First-principles data

Within DFT-PBEsol, the band of the rock of SiH2 bonded to two Si (one mode per cell) at the reacting site before the step Cl* + H* → HCl(g) (with one atom from each of two neighbouring top atoms that aren't dimerised (SiH-Cl and SiH-H); each site atom also has an outer H) on otherwise H-terminated Si(001)-2×1 (cell area 2.4 nm²) (remark: less sure, as it couples to atoms that were held) is found to have a harmonic wavenumber of 364 cm-1. The band of the bend of OH bonded to Si (mixed with the Si-O stretch of OH bonded to Si; motion of the slab's own bonds; the 2nd highest in wavenumber of 4 such; one mode per cell) at the reacting site before the step O-H* + SiMe2(NMe2)2 → O-SiMe(NMe2)2* + CH4 on amorphous SiO2 with 4.1 OH/nm² (cell area 1.5 nm²) was studied in DFT-PBEsol (remark: such values missed their lab check in r2SCAN+rVV10; one small patch, and a learned potential made the glass), where its harmonic wavenumber equals 1057 cm-1.